| Formula | Symmetry | System | Method | Remark | Result |
|---|---|---|---|---|---|
| GeHgK2Se4 | I-42m | (100) surface plane, 7.9 Å film | HISS | - | CBM depth below vacuum 3.08 eV |
| AgBa2CuF12 | C2/m | - | PBEsol+DMFT | - | largest paramagnetic-state d-shell local moment at long times 1.549 μB; largest unscreened (instantaneous) d-shell local moment 1.642 μB |
| Co3Ni2Pd | P3m1 | (11-20) surface plane, 5.1 Å film | SOGGA | - | magnetic moment 1.19 Bohr magnetons per atom |
| Pd3PtSb | C2/m | neutral Sb vacancy, 30-atom cell | PBEsol | - | avg. 1NN radial relaxation around the defect (+ outward, − inward) -0.064 Å; largest host-atom relaxation distance 0.290 Å |
| Na3Sr3AsSb2 | P-62m | - | DD-r²SCANH | - | calculated bandgap 1.99 eV |
| lanthanum indate (LaInO3) | P21/m | - | HSE06 | - | calculated bandgap 3.87 eV |
| AuGe2Zr2 | P4/mbm | substitutional Ti impurity at the Zr site, 1 in 12 | optB88-vdW | doubtful: it includes the strain energy of another functional's geometry | ΔE_sub 0.64 eV |
| thortveitite-type cadmium pyrovanadate | - | - | PBEsol | - | K0 93 GPa |
| Al11Ti4Zn | P4mm | substitutional vanadium impurity at the Ti site (site 1 of 4), 12.5% V | r2SCAN | - | cell parameter a 3.872 Å; unit cell dimension c 16.38 Å; ⟨d⟩ from the doped site to its 12 NNs 2.786 Å; ΔV_atom/V_atom -0.909 % |
| BaGeP2 | I-42d | - | SOGGA11 | - | volume 25.6 Å³ per atom |
| LaCN2Cl | P21/m | - | r2SCAN | - | mean bond length at the Cl site for 14-fold coordination 3.236 Å |
| Ni5Pt6Si | C2/m | substitutional Ag impurity at the Ni site (site 3 of 3), 1 in 15 | PBEsol | doubtful | ΔE_sub 1.07 eV |
| Li2NbO3 | C2/m | - | r2SCAN | - | volume 9.5 Å³ per atom |
| Au2CuSn3 | P6322 | - | PET-MAD-S 1.6 (machine-learned potential) | - | Voigt–Reuss–Hill shear modulus 17.03 GPa; VRH Young's modulus 47.74 GPa; second-order elastic constant C11 98.81 GPa; second-order elastic constant C12 85.57 GPa; second-order elastic constant C13 52.55 GPa; second-order elastic constant C33 150.8 GPa |
| B4Co4MgSc | P4/mmm | neutral Co-on-B antisite defect (site 1 of 2), 40-atom cell | r2SCAN | - | density of electronic states g(E) within roughly 0.4 eV on either side of the Fermi level 0.481 states/eV per atom |
| Al2CoPt | P21 | - | HSEsol | - | calculated bandgap 0.00 eV |